First-principles data

Q: What does HSE06 give for RbScTe2 [P63/mmc]?
A: The computed E_g (direct) is 2.325 eV.

Task: estimate the DD-r2SCANH result for Sc2O3 [R-3, No. 148] (constrained to the In2O3 lattice).
Answer: computed E_g (direct) 6.691 eV
Experimentally, unstrained Sc2O3 (bixbyite, Ia-3) has a band gap of 6.3 eV.

Q: What does LDA give for SrSnTeO6 [P312, No. 149]?
A: The computed E_g (direct) is 2.915 eV.

Q: What does RS-DDH give for Rb2LiIrI6 [P-3m1, No. 164]?
A: The computed E_g (direct) is 3.735 eV.